Cu4TiTe4 (I-42m), (001) surface, ending in Cu over 2 Te, from the bulk band edges | HSE06 | ionization energy: 4.58 eV
barium indium nitride Ba6In5N (R-3c), (10-14) facet, Ba termination above Ba and 2 In | r2SCAN | mean of the two principal surface stresses (tension positive): 0.6 N/m
intermetallic MnIr4 (I4/m), (1 2 1) facet, MnIr4 termination above MnIr4 | r2SCAN | shift of the outer Ir atoms toward the vacuum, relative to the slab midplane: -0.07 Å | shift of the outer Mn atoms toward the vacuum, relative to the slab midplane: 0.14 Å
intermetallic BaAg2 (P6/mmm), (10-10) facet, Ag termination above Ba | r2SCAN | surface energy γ: 0.73 J/m^2